Within HSE06 ΔSCF on r2SCAN+rVV10 geometries, a surface Hf atom (bonded to 6 O, and to O of the adsorbate; 1.8 Å below the adsorbate-free surface's top heavy atom; one of 2 alike) beside the adsorbed product of the step O-H* + SiPh(OMe)3 → O-SiPh(OMe)2* + MeOH on hydroxylated (-111) surface of monoclinic HfO2 with 2.3 terminal and 2.3 bridging OH groups per nm² (coverage 0.76 per nm²) (remark: its lab check passed, but had no case like this; its calibration, in a metal, may not carry over; the product may have lower forms; less sure for a transition metal in a compound) is found to have a Hf 4f7/2 BE (vs. E_vac of the adsorbate-free surface, one-point calibration to experiment) of 21.37 eV. Within PBEsol ΔSCF on r2SCAN+rVV10 geometries, a Hf atom (in HHfI2S; bonded to S and 2 I, and to 2 O of the surface) of the adsorbed product of the step O-HfI3* + H2S → O-HfI2(SH)* + HI (earlier: HfI4 binds at O-H and loses I as HI) on α-cristobalite SiO2(101) surface with 4.9 single silanol groups per nm² (coverage 0.61 per nm²) (remark: its lab check passed, but had no case like this; its calibration, in a metal, may not carry over; the product may have lower forms; less sure for a transition metal in a compound) is found to have a Hf 4f7/2 BE (vs. E_vac of the adsorbate-free surface, one-point calibration to experiment) of 22.37 eV.